DFT results

* YInN<sub>2</sub> (#11), +3% equibiaxial strain in (010): PBEsol volume per atom 14.0 Å3/atom
* Sr<sub>2</sub>ScMnO<sub>5</sub>F (#47): MACE-MPA-0 (machine-learned potential) (remark: not the ground state) volume per atom 12.9 Å3/atom